Simulation summary

Formula & Method & Relative energy (quartz form = 0) [kJ/mol per T] \\
\hline
ATS-SiO2 (355 K, 8 bar) & PBE-D3(BJ) & 10.2 \\